DFT results

the interface of fcc Cu(111) with overlying hcp Ru(0001) (intermixed interface with ~50% of atoms randomly swapped between its two planes, lowest-energy of 3 small models, bottom crystal first, 13:12 matched surface cells, up to 1.4% strain, close-packed rows mutually rotated by 16°) was studied in r2SCAN (remark: this method missed its lab check; the mixing is imposed, and needn't be stable), where its work of adhesion (W_adh) between the lower copper and upper ruthenium slabs, including the energy to unmix the interface equals 2.51 J/m^2.